According to r²SCAN+U, Bi1 Cr1 F8 Na2 [Cmmm] has a formation enthalpy of -2.9 eV per atom.